DFT results

Crystal & Symmetry & System & experiment & Functional & Remark & Electron affinity [eV] \\
\hline
tetradymite-type Sb2SeTe2 & R-3m & free-standing 2D crystal, N = 3 layers & - & r2SCAN & - & 4.30 \\
Au2K2GeSe4 (001) surface & Fddd & film thickness 11.8 Å & - & PBE & - & 3.44 \\
SrCaPCl & P4/mmm & (110) surface, 9.1 Å film & - & PBEsol+D3(BJ) & - & 2.61 \\
KYF4 & R-3m & (11-20) surface, 4.0 Å film & - & PBE0 & - & 0.67 \\
rutile TiO2 (110) surface & P4_2/mnm & film thickness 9.7 Å & TiO2 (rutile, P42/mnm): electron affinity = 3.9 eV (approximate) & r2SCAN+rVV10 & - & 5.96 \\
Al5P3As2 (11-20) surface & R3m & film thickness 5.9 Å & - & PBEsol & - & 5.21 \\
WSeTe & P-3m1 & free-standing 2D crystal, thickness 1 layer & - & LDA & doubtful & 4.15 \\
SnGeS2Se2 & Pm & free-standing 2D crystal, N = 2 layers & - & LDA & doubtful & 6.01 \\
antifluorite Li2Te (111) surface & - & film thickness 11.3 Å & - & r2SCAN+D3(BJ) & - & 1.50 \\
RbGeCl3 (100) surface & P2_1/m & film thickness 10.9 Å & - & PBE+D3(BJ) & - & 1.93 \\
BiSb3Se3Te3 & - & Se_Te⁰ (site 3 of 3) in a sheet, calculated in a cell of 20 atoms & - & PBE & doubtful & 4.67 \\
wurtzite CdS (11-20) surface & P6_3mc & film thickness 4.2 Å & CdS (P63mc): electron affinity = 4.5 eV (approximate value) & PBE & - & 3.85 \\